First-principles data

compound; symmetry; system; method; bond length N-Ga (at the defect) [Å]
θ-alumina; C2/m; substitutional N impurity at the O site neighboring a substitutional Ga impurity at the Al site, O site with CN = 4, q = -1, Cs defect geometry; HSE06 at r2SCAN's lattice; 1.809